{"compound": "Co/Si-terminated CoSi(100) with one Si atom 0.6 Å below the surface replaced by Pd", "method": "rev-vdW-DF2", "remark": "this method missed its lab check on pure metals; the clean slab may be magnetic", "E_sub (Pd replacing Si, solid Pd and Si as references) [eV]": 1.62}
{"compound": "SiO2 (nitrided) on SiC (4H polytype, polar planes)", "system": "Si atom (bonded to 3 O at 1.61 to 1.66 Å and 1 Si at 2.48 Å; 1.3 Å from the defect's centre; 4.0 Å into the amorphous SiO2 from the interface at the C face (000-1) of 4H-SiC) at an O vacancy (charge 0; 4.3 Å into the amorphous SiO2 from the interface at the C face (000-1) of 4H-SiC) in a stack", "method": "HSE06 ΔSCF", "remark": "atoms' shifts narrowly missed their lab check; one small model of the interface; the frozen core made Si's shifts 12% too large in test molecules; includes this model's interface dipole", "ΔBE(Si 2p) vs. the interior average of defect-free 4H-SiC [eV]": 1.97}
{"compound": "α-quartz SiO2", "space_group": "P3221", "system": "vacancy of O next to a vacancy of O, net spin 1 μB at charge +1 and 0 μB at charge 0, in a metastable form at charge 0", "method": "DD-r2SCAN", "remark": "one charge is never the lowest (negative U); such values missed their lab check", "emission linewidth at 0 K for electron capture by the +1 charge state [eV]": 0.66, "full width at half maximum of the emission band at 0 K for hole capture at charge 0 [eV]": 0.68}
{"compound": "initially clean Si(111)-(2×2) adatom–rest-atom surface after adsorption of 1.3 Cl atoms per nm²", "system": "lateral cell area of 1.53 nm²", "method": "r2SCAN+rVV10", "remark": "this method missed its lab check on level shifts", "vacuum-referenced VBM of the slab's upper half [eV]": -4.83, "E_LUMO − E_vac for the upper half of the slab [eV]": -4.59}
{"compound": "short-circuited Cu(001)/PbZr0.5Ti0.5O3(001)/Cu(001) capacitor with a tetragonal P4mm film", "system": "16 cation planes thick, ending in (Zr,Ti)O2 below and PbO above, ordered alloy, fcc Cu strained to fit the film, single domain, polarized toward the top interface", "method": "HSE06 band edges on the r2SCAN+rVV10 line-up", "remark": "this method missed its lab check", "conduction-band offset from the electrode Fermi level (P away from the interface) [eV]": 1.71, "electron Schottky barrier height with polarization pointing toward the interface [eV]": 1.23, "Φp (P pointing away from the interface) [eV]": 1.83, "p-type Schottky barrier with polarisation pointing towards the interface [eV]": 2.31}
{"compound": "an adlayer of atomic F on Al/Cu-terminated η2-CuAl(001) (axes b < c < a)", "system": "1.23 nm² cell", "method": "r2SCAN+rVV10//rev-vdW-DF2", "remark": "not checked against measurements; the surface itself rearranges", "adlayer formation energy per adsorbate at 6.5/nm², with gas-phase F2 as the reference state [eV]": -4.59}
{"compound": "HfZrO4", "space_group": "Pc", "system": "Sc on Hf's site, net spin 2 μB at charge +1 and 1 μB at charge 0", "method": "HISS", "remark": "the same atoms are lower as another defect; such values missed their lab check", "emission linewidth at 0 K for electron capture by the +1 charge state [eV]": 0.59}
{"compound": "β-gallium oxide", "space_group": "C2/m", "system": "(Li(Ga) + Ti(Ga)) complex, lowest-energy configuration for each charge state", "method": "DD-r2SCAN", "remark": "the supercell may bias an open shell's anisotropy; not checked against measurements", "biaxial strain coefficient of the formation energy ((001) plane, tensile strain positive) in charge state +1, Fermi energy at the valence-band maximum [meV/%]": -111, "strain derivative of the defect formation energy under uniaxial tension along [100], charge state +1, Fermi level at the VBM [meV/%]": -77}
{"compound": "α-alumina", "system": "(F(O) + N(O)) complex, charge +1, spin 1/2, about C1 symmetry, nucleus: Al with 5 O at 1.87 to 1.99 Å and 1 N at 1.93 Å, 1.93 Å from the atom with the most spin", "method": "PBEsol on HSE06 geometries", "e²qQ/h of ²⁷Al [MHz]": -3.66, "integrated spin magnetization in the atom's Voronoi volume [electrons]": 0.005}
{"compound": "hafnium oxide (HfO2)", "space_group": "Pca21", "system": "(Mg(Hf) + N(O)) complex, charge +2, at a 3-fold site of O, C1 symmetry, atom: the defect's N, with 2 O, 1 Mg and 1 Hf as neighbours", "method": "r2SCAN", "ωE (stiffest axis, all other atoms clamped) [cm^-1]": 916, "middle principal Einstein frequency of the atom with the rest of the lattice held fixed [cm^-1]": 733, "Einstein wavenumber along the softest principal axis (all other atoms fixed) [cm^-1]": 376}
{"compound": "otherwise clean Si0.5Ge0.5(001)(2×1) of an unrelaxed epilayer lattice-locked to silicon, −2.0% biaxial strain", "system": "reaction Si2H5* → SiH2* + SiH3* (decomposition of an adsorbed fragment; the group's SiH3 moves to a surface Si atom that is two bonds from its site, and its Si atom bonds to a surface Ge atom that is two bonds from its site) at the two atoms of one dimer (Si-Si2H5 and Si-H), 2.36 nm² slab cell", "method": "HSE06-D3(BJ)//r2SCAN+rVV10", "remark": "r2SCAN+rVV10 missed its lab check on barriers; a lower path may exist; one random arrangement of the alloy; other bonds change too; the product isn't quite the equation's; the reference surface isn't in its lowest form", "reverse activation energy [eV]": 0.23}
{"compound": "hexagonal lanthanum oxide", "space_group": "P-3m1", "system": "(Zr(La) + V(O)) complex, charge 0, spin 1/2, on the O site with 4 La at a mean 2.39 Å, about Cs symmetry, nucleus: Zr with 4 O at 2.06 to 2.24 Å, part of the defect and with the most spin", "method": "r2SCAN on HSE06 geometries", "remark": "hardly checked against measurements for such a metal; this charge is never the stable one; the isotropic part is numerically unsure by about 3 MHz; the isotropic part lacks core polarization; in a test radical the isotropic part was over 25% off the all-electron value", "isotropic component of the ⁹¹Zr hyperfine tensor [MHz]": 77.7}